First-principles data

Mg5SSe4 (I4/mmm)
functional: PBEsol
calculated VBM–CBM gap: 1.92 eV

Cl6Pb2Sn (R-3m), lattice fixed to that of Pb2SnBr6
functional: rVV10
remark: doubtful: a control may not isolate what it is meant to, or may not be quite as described; without LO-TO splitting
maximum zone-center phonon frequency (no LO-TO splitting): 186 cm^-1

Ga2InPd3Rh3Zn3 (Cmm2)
functional: r2SCAN
theoretical density: 10.45 g/cm^3
mean nearest-neighbor separation: 2.595 angstrom
cell length a: 4.372 angstrom
unit-cell edge length b: 13.12 angstrom
unit-cell parameter c: 5.973 angstrom
average distance from Ga to its 14 nearest neighbors: 2.819 angstrom

half-Heusler GePtTi, +2% [001] uniaxial strain, lateral dimensions fixed
functional: HSE06
mean nearest-neighbor separation: 2.586 angstrom
shortest Pt nearest-neighbour distance: 2.586 angstrom
maximum first-shell Pt–neighbour separation r_max: 2.586 angstrom

FeNi5 (P2/m)
functional: HSE12
density of states N(E) averaged over approximately EF ± 0.4 eV: 0.228 states/eV per atom
spin polarisation near the Fermi level: -15.96 %
largest on-site spin moment: 3.618 μB

PtS7Sn3Te (R3m)
functional: rev-vdW-DF2
E_form: -0.41 eV per atom

ilmenite-type MgO3Si, +4.5% [0001] uniaxial strain, lateral dimensions fixed
functional: PBEsol
elastic strain energy: 17.48 meV/atom
σ (uniaxial, tension positive): 13.96 GPa

SnGe3Si6 (I-4m2)
functional: r2SCAN
CBM effective mass: 0.27 m₀